Calculated properties

Q: What does r²SCAN shifted to the HSE06 gap give for Li<sub>2</sub>MgZnCl<sub>6</sub> (R3)?
A: The n<sub>∞</sub> is 1.77, the high-frequency dielectric constant is 3.15, the real refractive index (589 nm) is 1.80, the double refraction at long wavelengths is 0.000, the birefringence Δn at 589 nm is 0.001 and the ν<sub>d</sub> is 44.

Task: estimate the r²SCAN+rVV10 result for vulcanite CuTe (Pmmn).
Answer: g(E<sub>F</sub>) 0.35 per eV per atom

Q: What does r²SCAN shifted to the HSE06 gap + SOC give for CsBiSeS (R3m)?
A: The ordinary refractive index at 589 nm is 4.01 and the n (E ∥ c, λ = 589 nm) is 3.28.

Task: estimate the HSE result for La<sub>2</sub>Cd<sub>2</sub>SbPO<sub>2</sub> (P4mm).
Answer: theoretical E<sub>g</sub> (direct) 1.40 eV, theoretical band gap including spin-orbit coupling 1.23 eV and theoretical direct band gap with SOC 1.23 eV

Q: What does r²SCAN+rVV10 give for Zn2P2Se6 (C2/m)?
A: The minimum phosphorus–selenium bond distance d<sub>min</sub> is 2.19 angstrom and the minimum zinc–selenium bond distance d<sub>min</sub> is 2.66 angstrom.

Task: estimate the r²SCAN result for Tb<sub>5</sub>Si<sub>3</sub>B (P6<sub>3</sub>/mcm).
Answer: L* value 73, a* coordinate in CIELAB color space 0.00, b* 1 and CIELAB chroma C* 1

Q: What does r²SCAN give for LaPt<sub>4</sub>Sn<sub>2</sub> (I4/mcm)?
A: The density of states at the Fermi level with spin-orbit coupling is 0.35 per eV per atom.

Task: estimate the r²SCAN+rVV10 result for C<sub>10</sub>H<sub>14</sub>O<sub>3</sub>Se (P-1).
Answer: mean Bader charge on carbon atoms 0.26 e, mean Bader charge on hydrogen atoms 0.05 e, mean Bader charge on oxygen atoms -1.14 e and mean Bader charge on selenium atoms 0.03 e